Calculated properties

1. the reaction AlH2F* → AlHF* + H* on Al-terminated Al3Ta(110): RPBE//rev-vdW-DF2 (remark: the top lies below the separated reactants or products) activation energy from the adsorbed reactant 0.48 eV, saddle-point energy with respect to the gaseous reactant -1.10 eV